DFT results

short-circuited Mo(110)/Hf0.5Zr0.5O2(001)/Mo(110) capacitor with a polar Pca2_1 film, 8 cation planes thick, ordered alloy, bcc Mo strained to fit the film, abrupt single-domain model, polarization counted from cubic fluorite, with 1/2 F added for each outermost cation at its top interface, polarized toward the top interface, at the interface that the polarization points away from by r2SCAN+rVV10 (remark: not checked against measurements) => areal density of contacts from the film's Zr to the electrode's Mo 13.9 per nm², shortest length of contacts from the film's Zr to the electrode's Mo 2.95 Å, mean length of contacts from the film's Zr to the electrode's Mo 3.42 Å